{"compound": "AsCu5", "space_group": "Cmmm", "method": "r2SCAN+rVV10, for the best-conducting or the mean polarisation", "lowest plasmon energy (best-conducting or mean polarization) [eV]": 16.74}
{"compound": "MoWZr(0 1 1)", "space_group": "Imma", "method": "r²SCAN", "work function Φ [eV]": 3.06}